Task: estimate the r²SCAN result for the (10-10) surface plane of Hg1 Tl6 (space group R-3).
Answer: surface formation energy 0.34 J/m2

Task: estimate the r²SCAN result for the (100) surface plane of Al2 Ca3 O6 (space group I4/mmm).
Answer: surface formation energy 1.12 J/m2

Q: What does PBEsol give for the (11-23) surface plane of Cu5 Ge1 (space group R32)?
A: The surface formation energy is 1.43 J/m2.

Task: estimate the r²SCAN result for the (011) surface plane of Dy1 N2 Ta1 (space group Pnma).
Answer: surface formation energy 1.96 J/m2

Task: estimate the r2SCAN+rVV10 result for the (001) surface of NaSi (space group C2/c).
Answer: surface formation energy 0.43 J/m2

Q: What does r2SCAN+rVV10 give for the (10-2) surface of CsAs2Te4 (space group P1) (remark: perhaps lowered by a distortion)?
A: The surface formation energy is 0.25 J/m2.

Task: estimate the r²SCAN result for the (111) surface plane of Sc1 Te8 Zr4 (space group C2/m).
Answer: surface formation energy 0.44 J/m2

Task: estimate the r2SCAN+rVV10 result for the (116) surface plane of Pt7 Si2 Y1 (space group I4/mmm).
Answer: surface formation energy 1.96 J/m2